Q: What does hybrid DFT (HSE06) give for HfNbTa (I4mm)?
A: The density of states within about 0.2 eV of the Fermi level is 0.951 states/eV per atom, the mean Fermi velocity is 4.569 10⁵ m/s, the shear modulus (Hill average) is 55.03 GPa, the Young's modulus (Hill average) is 146.1 GPa, the elastic constant C11 is 218.8 GPa and the elastic constant C12 is 86.58 GPa.

Task: estimate the DFT (r2SCAN) result for CPbSi<sub>4</sub> (Imm2) (-1.2% uniaxial strain parallel to [010]).
Answer: volume 19 Å³ per atom

Task: estimate the DFT (PBEsol) result for F<sub>4</sub>Tl<sub>2</sub>Zn (I4/mmm).
Answer: formation energy -2.0 eV per atom

Q: What does AM05 give for AgCl<sub>6</sub>CsSn (P312)?
A: The electron effective mass is 1.16 electron masses.